AlNbRhRu (P4mm) by rVV10 (remark: doubtful: it includes the strain energy of another functional's geometry) → energy of formation -0.6 eV/atom
Ru3Ni (P-6m2) by BEEF-vdW → density of states within about 0.4 eV of the Fermi level 1.058 states/eV per atom
Mg3O8V2 (R-3m), phosphorus incorporated on the oxygen sublattice (3-fold site), 1/32 substitution by r2SCAN → net spin moment of the cell 1 μB, largest spin moment on one atom 0.333 μB
Zr2NiAl8 (P4/mmm), neutral Zr-on-Al antisite (site 2 of 3), 44-atom cell, from the pure elements by r²SCAN+rVV10 → defect formation energy 0.5 eV